When FeV2Se4 (Pm) is calculated with DFT-r2SCAN, the crystal density is 5.57 g/cm3, the cohesive energy is 4.22 eV/atom and the density of states at the Fermi level is 0.19 per eV per atom.

When Mn2O3(OH) (Pm) is calculated with r2SCAN+U, the crystal density is 4.62 g/cm3.

We ran DFT-r2SCAN on Os2SrP2 (I4/mmm) and found that its crystal density is 9.41 g/cm3, its formation energy ΔEcp relative to the most competing phases is -73 meV/atom, its cohesive energy is 5.72 eV/atom and its density of states at the Fermi level is 0.35 per eV per atom.

When UPuO4 (P4/mmm) is calculated with DFT-r2SCAN, the crystal density is 11.42 g/cm3, the formation energy ΔEcp relative to the most competing phases is 2 meV/atom, the cohesive energy is 7.00 eV/atom and the density of states at the Fermi level is 0.52 per eV per atom.

We ran r2SCAN+rVV10 on TaSn2O2F5 (P-1) and found that its crystal density is 5.77 g/cm3, its formation energy ΔEcp relative to the most competing phases is 71 meV/atom and its cohesive energy is 5.24 eV/atom.

When CeSi2 (I41/amd) is calculated with DFT-r2SCAN, the crystal density is 5.34 g/cm3, the formation energy ΔEcp relative to the most competing phases is -30 meV/atom, the cohesive energy is 5.11 eV/atom and the density of states at the Fermi level is 0.71 per eV per atom. As measured, CeSi2 (I41/amd) has a density of 5.31 g/cm³ (tetragonal, 298 K).

We ran r2SCAN+rVV10 on AuAgCs2Cl6 (I4cm) and found that its crystal density is 4.44 g/cm3, its formation energy ΔEcp relative to the most competing phases is 79 meV/atom and its cohesive energy is 2.94 eV/atom.

When SiP (P63/mmc) is calculated with r2SCAN+rVV10, the crystal density is 2.38 g/cm3 and the cohesive energy is 4.35 eV/atom. Experiment gives SiP (Cmc21) a density of 2.4 g/cm³ (powder).

We ran DFT-r2SCAN on BaMnP (P4/nmm) and found that its crystal density is 4.42 g/cm3, its formation energy ΔEcp relative to the most competing phases is 37 meV/atom, its cohesive energy is 3.80 eV/atom and its density of states at the Fermi level is 0.33 per eV per atom.

When cubic perovskite BaSiO3 is calculated with DFT-r2SCAN, the crystal density is 6.51 g/cm3 and the cohesive energy is 5.77 eV/atom. In experiments on BaSiO3 (P212121), the density is 4.4 g/cm³ (given as specific gravity).

We ran r2SCAN+rVV10 on LiZnSb (F-43m) and found that its crystal density is 5.12 g/cm3, its formation energy ΔEcp relative to the most competing phases is 15 meV/atom and its cohesive energy is 2.46 eV/atom. Experimentally, LiZnSb (GaGeLi type, P63mc) has a density of 5.222 g/cm³.

We ran DFT-PBE on Ir6Ce2B3 (Pmm2) and found that its crystal density is 15.35 g/cm3, its formation energy ΔEcp relative to the most competing phases is 3 meV/atom, its cohesive energy is 7.17 eV/atom and its density of states at the Fermi level is 0.60 per eV per atom.

When MnNa4OF4 (P3m1) is calculated with r2SCAN+U, the crystal density is 3.18 g/cm3 and the formation energy ΔEcp relative to the most competing phases is 26 meV/atom.

When MnLiF3 (R3c) is calculated with DFT-PBE, the crystal density is 3.42 g/cm3, the formation energy ΔEcp relative to the most competing phases is 14 meV/atom and the cohesive energy is 4.36 eV/atom.

We ran DFT-r2SCAN on Cu2RbO2F (I41md) and found that its crystal density is 4.90 g/cm3, its formation energy ΔEcp relative to the most competing phases is 174 meV/atom and its cohesive energy is 3.81 eV/atom.

When PdSCl (C2/m) is calculated with r2SCAN+rVV10, the crystal density is 4.55 g/cm3, the formation energy ΔEcp relative to the most competing phases is 18 meV/atom and the cohesive energy is 3.48 eV/atom.

We ran r2SCAN+rVV10 on Ni4SiSe2 (P21/m) and found that its crystal density is 6.84 g/cm3, its formation energy ΔEcp relative to the most competing phases is 79 meV/atom, its cohesive energy is 4.63 eV/atom and its density of states at the Fermi level is 0.67 per eV per atom.

We ran DFT-PBE on SnS (Cmmm) and found that its crystal density is 5.45 g/cm3, its cohesive energy is 3.26 eV/atom and its density of states at the Fermi level is 0.35 per eV per atom. Measurements on SnS (Pnma) find a cohesive energy of 682 kJ/mol (heats of formation). Measurements on SnS (orthorhombic, Pnma) find a density of 5.08 g/cm³.

We ran DFT-r2SCAN on Al8Fe4Y (I4/mmm) and found that its crystal density is 4.62 g/cm3, its formation energy ΔEcp relative to the most competing phases is -28 meV/atom, its cohesive energy is 4.34 eV/atom and its density of states at the Fermi level is 0.48 per eV per atom.

When Al3Ni4Fe (Im-3m) is calculated with DFT-PBE, the crystal density is 6.46 g/cm3, the formation energy ΔEcp relative to the most competing phases is 39 meV/atom, the cohesive energy is 4.77 eV/atom and the density of states at the Fermi level is 0.25 per eV per atom.

When Ti5W2Os5Si6 (P1) is calculated with DFT-PBE, the crystal density is 10.99 g/cm3, the formation energy ΔEcp relative to the most competing phases is 29 meV/atom, the cohesive energy is 6.90 eV/atom and the density of states at the Fermi level is 0.38 per eV per atom.

We ran DFT-r2SCAN on Rh3Sb2S2 (I213) and found that its crystal density is 7.80 g/cm3, its formation energy ΔEcp relative to the most competing phases is 168 meV/atom, its cohesive energy is 4.34 eV/atom and its density of states at the Fermi level is 0.33 per eV per atom.

We ran DFT-r2SCAN on TaBaSe3 (P63/mmc) and found that its crystal density is 6.91 g/cm3, its formation energy ΔEcp relative to the most competing phases is 4 meV/atom, its cohesive energy is 5.04 eV/atom and its density of states at the Fermi level is 0.26 per eV per atom.

When Au3In (Pm-3m) is calculated with DFT-r2SCAN, the crystal density is 15.93 g/cm3, the formation energy ΔEcp relative to the most competing phases is 25 meV/atom, the cohesive energy is 3.28 eV/atom and the density of states at the Fermi level is 0.30 per eV per atom.

We ran DFT-PBE on RbGeF3 (R3m) and found that its crystal density is 3.39 g/cm3 and its cohesive energy is 4.02 eV/atom.

When Ni3Hg2F15 (P1) is calculated with r2SCAN+U, the crystal density is 5.81 g/cm3 and the formation energy ΔEcp relative to the most competing phases is 39 meV/atom.

We ran DFT-r2SCAN on Tl3OsSc5 (P63/mcm) and found that its crystal density is 8.47 g/cm3, its cohesive energy is 4.23 eV/atom and its density of states at the Fermi level is 0.80 per eV per atom.

When TaI2Cl2 (Immm) is calculated with r2SCAN+rVV10, the crystal density is 5.50 g/cm3, the formation energy ΔEcp relative to the most competing phases is 124 meV/atom and the cohesive energy is 3.76 eV/atom.

We ran DFT-PBE on LiCrGe (F-43m) and found that its crystal density is 4.23 g/cm3, its formation energy ΔEcp relative to the most competing phases is 343 meV/atom, its cohesive energy is 3.04 eV/atom and its density of states at the Fermi level is 0.31 per eV per atom.

When Cr4Mn3O12 (R3c) is calculated with r2SCAN+U, the crystal density is 4.98 g/cm3.

When TaAuCs2S4 (C2) is calculated with r2SCAN+rVV10, the crystal density is 5.09 g/cm3 and the cohesive energy is 4.44 eV/atom.

When Y3O3BrCl2 (Pmmn) is calculated with DFT-r2SCAN, the crystal density is 4.52 g/cm3, the formation energy ΔEcp relative to the most competing phases is 22 meV/atom and the cohesive energy is 6.11 eV/atom.